Simulation summary

| compound | symmetry | system | theory | nearest-neighbor distance averaged over all atoms [Å] | separation of the film's two opposite outermost atomic planes [Å] | minimum distance between any two atoms [Å] |
|---|---|---|---|---|---|---|
| Zn2Te3O8 | C2/c | (001) surface, 17.3 Å film | PBEsol | 1.922 | 16.58 | 1.857 |